Calculated properties

Sn2Ge4SeTe5 in Pm, point defect V_Te[0] (site 5 of 5), 48 atoms/cell by r²SCAN => average outward displacement of the defect's nearest neighbors -0.654 Å, maximum host-atom displacement 3.327 Å
Ga6P3As2Sb in Cm, point defect V_Ga[0] (site 1 of 6), 36 atoms/cell by r²SCAN => average outward displacement of the defect's nearest neighbors -0.115 Å, maximum host-atom displacement 0.259 Å
Mn2RuC6N6 in P-31m, point defect V_Mn[0], 30 atoms/cell by r²SCAN => average outward displacement of the defect's nearest neighbors 0.325 Å, maximum host-atom displacement 0.458 Å
PbCdOCl2 in P21/c, point defect Cd_Pb[0], 40 atoms/cell by HSE06 => average outward displacement of the defect's nearest neighbors 0.045 Å, maximum host-atom displacement 0.630 Å
Mg2CdZn3S6 in Cm, point defect V_S[0] (next to 4 Zn), 24 atoms/cell by HSE06 => average outward displacement of the defect's nearest neighbors -0.080 Å, maximum host-atom displacement 0.704 Å
Ca2GaAl2 in C2/m, point defect V_Ca[0] (15-fold site), 30 atoms/cell by r²SCAN => average outward displacement of the defect's nearest neighbors -0.037 Å, maximum host-atom displacement 0.139 Å
ordered NaNbSe1.5S0.5 in P3m1, point defect V_Se[0] (site 3 of 3), 32 atoms/cell by r²SCAN => average outward displacement of the defect's nearest neighbors -0.044 Å, maximum host-atom displacement 0.050 Å
RhAu2Bi4 in C2/m, point defect Rh_Au[0] (next to 2 Au and 6 Bi), 28 atoms/cell by r²SCAN => average outward displacement of the defect's nearest neighbors -0.139 Å, maximum host-atom displacement 0.278 Å
Hf6ZrC3N4 in C2/m, neutral N vacancy (next to 3 Hf and 3 Zr), 42-atom cell by r²SCAN => average outward displacement of the defect's nearest neighbors 0.055 Å, maximum host-atom displacement 0.074 Å
PtCu2Al in P4/mmm, point defect Pt_Cu[0], 32 atoms/cell by r²SCAN => average outward displacement of the defect's nearest neighbors 0.031 Å, maximum host-atom displacement 0.101 Å
CaFe2Ni3 in P6/mmm, point defect V_Fe[0], 36 atoms/cell by r²SCAN => average outward displacement of the defect's nearest neighbors -0.017 Å, maximum host-atom displacement 0.224 Å
RbBiF6 in R-3, neutral F vacancy, 24-atom cell by HSE06 => average outward displacement of the defect's nearest neighbors 0.180 Å, maximum host-atom displacement 0.593 Å
Zr3Au2In in P4/mmm, point defect V_Zr[0] (next to 4 Au, 4 In and 4 Zr), 24 atoms/cell by r²SCAN => average outward displacement of the defect's nearest neighbors -0.041 Å, maximum host-atom displacement 0.096 Å
ordered In0.2Al0.8P0.4As0.6 in Cm, point defect V_Al[0] (site 2 of 4), 30 atoms/cell by r²SCAN => average outward displacement of the defect's nearest neighbors -0.105 Å, maximum host-atom displacement 0.233 Å
Mg6CrMnO8 in P4/mmm, point defect V_O[0] (next to 4 Mg and 2 Mn), 32 atoms/cell by r²SCAN => average outward displacement of the defect's nearest neighbors -0.036 Å, maximum host-atom displacement 0.235 Å
Au14CuGe in Amm2, point defect Ge_Au[0] (site 4 of 7), 32 atoms/cell by r²SCAN => average outward displacement of the defect's nearest neighbors -0.009 Å, maximum host-atom displacement 0.083 Å
ordered Mg0.5Zn0.5O in P63mc, point defect V_Mg[0], 32 atoms/cell by r²SCAN => average outward displacement of the defect's nearest neighbors 0.222 Å, maximum host-atom displacement 0.269 Å
CsInBr3 in R-3, point defect V_Br[0], 30 atoms/cell by r²SCAN => average outward displacement of the defect's nearest neighbors -0.263 Å, maximum host-atom displacement 0.758 Å
Cd2HgZn3S6 in Pm, neutral Cd-on-Zn antisite (site 1 of 3), 24-atom cell by r²SCAN => average outward displacement of the defect's nearest neighbors 0.147 Å, maximum host-atom displacement 0.158 Å
FeCo14Ge in P4/mmm, point defect V_Co[0] (site 3 of 5), 32 atoms/cell by r²SCAN => average outward displacement of the defect's nearest neighbors -0.035 Å, maximum host-atom displacement 0.040 Å
Ta4W3 in I4/mmm, point defect V_W[0] (next to 4 Ta and 4 W), 35 atoms/cell by r²SCAN => average outward displacement of the defect's nearest neighbors -0.062 Å, maximum host-atom displacement 0.085 Å
BiSb5Se6Te3 in P1, point defect V_Te[0] (next to 1 Bi and 5 Sb), 30 atoms/cell by r²SCAN+D3(BJ) => average outward displacement of the defect's nearest neighbors -0.130 Å, maximum host-atom displacement 0.565 Å
HgBa2CuO4 in P4/mmm, neutral Hg vacancy, 32-atom cell by r²SCAN => average outward displacement of the defect's nearest neighbors 0.646 Å, maximum host-atom displacement 0.646 Å
Ir5Ge7 in I4mm, point defect Ge_Ir[0] (10-fold site), 36 atoms/cell by r²SCAN => average outward displacement of the defect's nearest neighbors 0.070 Å, maximum host-atom displacement 0.285 Å